DFT results

At the r2SCAN ΔSCF on r2SCAN+rVV10 geometries level, a C atom (in C3H6O; bonded to 3 H and C; one of 2 alike) of reacted acetone (turned into C4H9O (with CH3 from the slab, on Si)) on amorphous SiO2 with 4.1 Si-CH3 per nm² (coverage 0.69 per nm²) (remark: not checked against measurements; one small patch, and a learned potential made the glass; other products may be lower) shows a core-level C 1s binding-energy shift (relative to C bonded to 3 H and C in gaseous acetone) of -1.24 eV, an initial-state part of the C 1s shift (relative to C bonded to 3 H and C in gaseous acetone) of -0.42 eV and a final-state (screening) part of the C 1s shift (relative to C bonded to 3 H and C in gaseous acetone) of -0.82 eV.
According to r2SCAN ΔSCF, the (C<sub>O</sub>–C<sub>Al</sub>) defect complex in sapphire (Al<sub>2</sub>O<sub>3</sub>) (charge -1, atom: C with 1 C at 1.32 Å and 2 O at 1.43 to 1.46 Å, part of the defect) (remark: such values missed their lab check; less sure, as charge may have moved towards the hole) has a C 1s BE shift referenced to the carbon-on-aluminum defect with charge +1 of -5.00 eV and a final-state component of the C 1s CLS (vs. C_Al with q = +1) of -0.54 eV.
According to r2SCAN ΔSCF on r2SCAN+rVV10 geometries, a C atom (in C4H9S; bonded to 2 H, C and S) of reacted BuSH (split into C4H9S (on Ru) and H (on Ru)) on pristine ruthenium (0001) substrate (areal coverage of 0.99 per square nanometer) (remark: not checked against measurements; other products may be lower) has a core-level C 1s binding-energy shift (relative to C bonded to 2 H, C and S in gaseous BuSH, after adding the adsorbate-free surface's work function) of -1.37 eV, an initial-state part of the C 1s shift (relative to C bonded to 2 H, C and S in gaseous BuSH, after adding the adsorbate-free surface's work function) of 1.41 eV and a final-state (screening) part of the C 1s shift (relative to C bonded to 2 H, C and S in gaseous BuSH, after adding the adsorbate-free surface's work function) of -2.78 eV.
According to RPBE ΔSCF on r2SCAN+rVV10 geometries, a C atom (bonded to 2 H, C and I) of intact adsorbed EtI on Mo(110) with half a monolayer of O adsorbed at three-fold hollows in a (2×1) pattern (areal coverage of 0.89 per square nanometer) (remark: not checked against measurements) has a core-level C 1s binding-energy shift (relative to C bonded to 2 H, C and I in gaseous EtI, after adding the adsorbate-free surface's work function) of -2.02 eV.
According to r2SCAN ΔSCF, C on O's site next to Si on Hf's site in monoclinic HfO2 (P21/c) (charge +2, on the O site with 3 Hf at 2.04 to 2.14 Å, atom: C with 2 O at 1.44 to 1.48 Å, 1 Si at 1.84 Å and 1 Hf at 2.41 Å, part of the defect) (remark: such values missed their lab check) has a C 1s core-level binding energy shift relative to interstitial C in charge state +4 of -6.32 eV, a C 1s BE shift due to initial-state effects, relative to the C_i defect at q = +4 of -5.47 eV and a core-hole screening contribution to the C 1s binding-energy shift with respect to the carbon interstitial with charge +4 of -0.85 eV.
At the r2SCAN ΔSCF on r2SCAN+rVV10 geometries level, a C atom (in C3H9Si; bonded to 3 H and Si; one of 3 alike) of the adsorbed product of the step N-H* + SiMe3(NMe2) → N-SiMe3* + HNMe2 on Si(100)-(2×1) slab with one NH<sub>2</sub> at the same end of every dimer in a row and one H at the opposite end (areal coverage of 0.85 per square nanometer) (remark: not checked against measurements; the product may have lower forms) shows a C 1s CLS (reference: C bonded to 3 H and 1 Si in gaseous TMSDMA) of -0.94 eV, an initial-state C 1s CLS (ref.: C bonded to 3 H and Si in gas-phase DMATMS) of 0.11 eV and a C 1s XPS shift, final-state part (ref. C bonded to 3 H and 1 Si in SiMe3(NMe2) gas) of -1.05 eV.
At the RPBE ΔSCF on r2SCAN+rVV10 geometries level, a C atom (in C5CrO5; bonded to O and Cr; one of 4 alike) of reacted Cr(CO)6 (split into C5CrO5 (on Ni and Si) and CO (on Ni)) on NiSi(010) (clean surface, Pnma indexing, b = shortest axis) (areal coverage of 0.89 per square nanometer) (remark: not checked against measurements; the thin slab distorts; the surface is metastable, as it has a lower form; other products may be lower) shows a C 1s core-electron binding energy shift (ΔCEBE) from the C with bonded neighbours O and Cr in Cr(CO)<sub>6</sub> vapour, once the pre-adsorption work function is added to the surface value of -2.60 eV.
At the PBEsol ΔSCF on r2SCAN+rVV10 geometries level, a C atom (in C6H16NSi; bonded to 3 H and C; one of 4 alike) of reacted SiH3(NiPr2) (split into C6H16NSi (on Ga and O) and H (on Zn)) on bare amorphous InGaZnO<sub>4</sub> substrate (areal coverage of 0.86 per square nanometer) (remark: not checked against measurements; one small patch, and a learned potential made the glass; other products may be lower) shows a C 1s core-electron binding energy shift (ΔCEBE) relative to C bound to 3 H and C in an isolated SiH<sub>3</sub>(NiPr<sub>2</sub>) molecule of 0.33 eV.
According to HSE06 ΔSCF on r2SCAN+rVV10 geometries, a C atom (in C6H18HfN3; bonded to 3 H and N; one of 6 alike) of the adsorbed product of the step Hf(NMe2)4 → Hf(NMe2)3* + NMe2* on bare Ge(100), with buckled dimers (p(2×2)) (coverage 0.78 per nm²) (remark: not checked against measurements; the product may have lower forms) has a C 1s BE shift from C attached to 3 H and one N in TDMAHf vapor of -0.38 eV.
According to r2SCAN ΔSCF on r2SCAN+rVV10 geometries, a C atom (bonded to 3 H and Si; C-Si 1.86 Å; one of 3 alike) of intact adsorbed SiMe4 on p(2×2)-O/Ir(111) (0.25 ML, fcc hollow) (areal coverage of 0.98 per square nanometer) (remark: not checked against measurements; the hole is probably overscreened in this small cell) has a core-level C 1s binding-energy shift (relative to C bonded to 3 H and Si in gaseous SiMe4, after adding the adsorbate-free surface's work function) of -0.53 eV and a final-state (screening) part of the C 1s shift (relative to C bonded to 3 H and Si in gaseous SiMe4, after adding the adsorbate-free surface's work function) of -1.39 eV.